Computed values

| compound | symmetry | system | functional | remark | energy relative to the Cm order with 61% unlike pairs [meV/atom] |
|---|---|---|---|---|---|
| ordered AlAs0.5Sb0.5 | Cm | - | PBE | - | 12.73 |
| ordered Sn0.25Si0.25Ge0.5 | Cm | Cm chemical order, 44% hetero-pairs | r2SCAN | doubtful: it includes the strain energy of another functional's geometry | 19.78 |
| ordered In0.5Ga0.5As | Cm | - | PET-MAD-S 1.6+D3(BJ) (machine-learned potential) | - | 13.57 |